PBEsol run on ordered Ba1.5Ca0.5Ti2O5 in I4/mmm, no. 139 finished: isotropic aggregate V_S = 3.498 km/s, Θ_D (elastic) = 485.7 K